{"compound": "cubic palladium diselenide", "system": "substitutional Re impurity at the Pd site, 1 out of 8", "method": "r2SCAN+SOC", "substitutional energy [eV]": 0.3}
{"compound": "minium (red lead)", "system": "substitutional Cd impurity at the Pb site (6-fold site), 1 out of 12", "method": "PBEsol", "remark": "doubtful", "substitutional energy [eV]": 2.0}
{"compound": "monoclinic BiSb₃Te₃", "space_group": "C2/m", "system": "substitutional Cl impurity at the Te site (next to 3 Bi and 3 Sb), 1 out of 18", "method": "r2SCAN+D3(BJ)", "remark": "doubtful", "substitutional energy [eV]": -0.5}
{"compound": "TiAu4", "space_group": "C2/m", "system": "Li substituting for Au, 1 in 24", "method": "r2SCAN+SOC", "remark": "doubtful: it includes the strain energy of another functional's geometry", "substitutional energy [eV]": -0.7}
{"compound": "tetragonal Sc₂CrIr₅B₂", "space_group": "P4/mbm", "system": "substitutional Ga impurity at the B site, 1 out of 8", "method": "r²SCAN", "substitutional energy [eV]": 1.7}
{"compound": "cubic MgTiCu₄", "space_group": "F4̄3m", "system": "substitutional Hf impurity at the Ti site, 1 out of 4", "method": "TM", "remark": "doubtful: it includes the strain energy of another functional's geometry", "substitutional energy [eV]": -0.5}
{"compound": "tetragonal SnSi₃", "space_group": "P4̄m2", "system": "substitutional As impurity at the Sn site (site 2 of 2), 1 out of 6", "method": "r2SCAN+SOC", "substitutional energy [eV]": 0.1}
{"compound": "ZrRuNiIn", "space_group": "F-43m", "system": "Hf substituting for Zr, 1 in 8", "method": "PBEsol", "substitutional energy [eV]": -0.1}
{"compound": "tetragonal V₅MnSi₂", "space_group": "P4̄m2", "system": "substitutional Ni impurity at the Si site, 1 out of 8", "method": "r²SCAN", "substitutional energy [eV]": 2.1}
{"compound": "hexagonal Sc₃ZnO", "space_group": "P6₃/m", "system": "substitutional N impurity at the O site, 1 out of 6", "method": "PBEsol", "substitutional energy [eV]": 2.2}
{"compound": "fluorite-type CoSi2", "space_group": "Fm-3m", "system": "W substituting for Si, 1 in 16", "method": "PET-OMAD-S (machine-learned potential)", "substitutional energy [eV]": 1.1}
{"compound": "Li2SnGeS4", "space_group": "Cm", "system": "Ga substituting for Sn, 1 in 4", "method": "r²SCAN", "substitutional energy [eV]": 0.7}
{"compound": "CuAlSTe", "space_group": "I212121", "system": "Co substituting for Al, 1 in 8", "method": "LDA", "remark": "doubtful: it includes the strain energy of another functional's geometry", "substitutional energy [eV]": 2.6}
{"compound": "β-B₃Si", "system": "substitutional Sn impurity at the Si site (site 2 of 2), 1 out of 8", "method": "LDA", "remark": "doubtful: it includes the strain energy of another functional's geometry", "substitutional energy [eV]": 0.9}
{"compound": "triclinic Pb₃CdSn₂Se₆", "space_group": "P1", "system": "substitutional Ga impurity at the Pb site (site 1 of 3), 1 out of 6", "method": "PBEsol", "substitutional energy [eV]": 0.7}
{"compound": "triclinic TaNb₃Mo", "space_group": "P1̄", "system": "substitutional vanadium impurity at the Ta site, 1 out of 6", "method": "MACE-MPA-0 (machine-learned potential)", "substitutional energy [eV]": 0.2}
{"compound": "cubic SrIn₅", "space_group": "F4̄3m", "system": "substitutional Cd impurity at the In site (6-fold site), 1 out of 20", "method": "r2SCAN+D3(BJ)-ATM", "remark": "doubtful", "substitutional energy [eV]": 0.0}
{"compound": "monoclinic AsP", "space_group": "P2₁/m", "system": "substitutional Si impurity at the As site, 1 out of 16", "method": "rVV10", "substitutional energy [eV]": 0.4}
{"compound": "NbSn4S6Se4", "space_group": "P3m1", "system": "P substituting for Se (site 3 of 4), 1 in 12", "method": "PET-OMat-S (machine-learned potential)", "remark": "doubtful: it includes the strain energy of another functional's geometry", "substitutional energy [eV]": 1.6}
{"compound": "rhombohedral HfNbTi₃C₅", "space_group": "R3m", "system": "substitutional Ta impurity at the Ti site (site 3 of 3), 1 out of 12", "method": "PBEsol", "substitutional energy [eV]": 0.2}
{"compound": "monoclinic Sr₃Cd₂P₄", "space_group": "C2/m", "system": "substitutional C impurity at the P site (8-fold site), 1 out of 16", "method": "PBEsol", "substitutional energy [eV]": 3.6}
{"compound": "trigonal Sn₄AsTe₇", "space_group": "P3̄m1", "system": "substitutional S impurity at the Te site (site 4 of 4), 1 out of 21", "method": "PET-MAD-S 1.6 (machine-learned potential)", "remark": "doubtful: it includes the strain energy of another functional's geometry", "substitutional energy [eV]": 0.3}
{"compound": "tetragonal TaWMo₁₄", "space_group": "P4/mmm", "system": "substitutional Nb impurity at the Mo site (site 3 of 5), 1 out of 28", "method": "PBEsol", "substitutional energy [eV]": -0.4}
{"compound": "2H-ScCuO2", "space_group": "P63/mmc", "system": "W substituting for Sc, 1 in 8", "method": "PBEsol", "substitutional energy [eV]": 6.8}
{"compound": "ZrAuGaSn", "space_group": "Pmmm", "system": "Zn substituting for Ga, 1 in 8", "method": "MACE-MPA-0 (machine-learned potential)", "substitutional energy [eV]": 0.2}
{"compound": "tetragonal La₂Pd₃CuAl₄", "space_group": "P4̄m2", "system": "substitutional Li impurity at the Pd site (4-fold site), 1 out of 12", "method": "PBEsol", "substitutional energy [eV]": 1.7}
{"compound": "delafossite AgAlO2", "space_group": "R-3m", "system": "Ga substituting for Al, 1 in 7", "method": "PBEsol", "substitutional energy [eV]": 3.0}
{"compound": "Mg3BN3", "space_group": "P63/mmc", "system": "Ru substituting for Mg (4-fold site), 1 in 18", "method": "vdW-DF2", "remark": "doubtful: it includes the strain energy of another functional's geometry", "substitutional energy [eV]": 5.7}
{"compound": "AgAs2", "space_group": "P21/c", "system": "Cd substituting for Ag, 1 in 8", "method": "PET-MAD-S 1.6+D3(BJ) (machine-learned potential)", "substitutional energy [eV]": -0.3}
{"compound": "TiAl2", "space_group": "I41/amd", "system": "Zn substituting for Ti, 1 in 8", "method": "LDA", "remark": "doubtful: it includes the strain energy of another functional's geometry", "substitutional energy [eV]": 1.8}
{"compound": "tetragonal BaMgPt₂In", "space_group": "I4̄m2", "system": "substitutional Cd impurity at the In site, 1 out of 5", "method": "HSE06", "substitutional energy [eV]": 0.4}
{"compound": "ZrIrCo4", "space_group": "F-43m", "system": "Rh substituting for Co, 1 in 16", "method": "MACE-MPA-0 (machine-learned potential)", "substitutional energy [eV]": 0.2}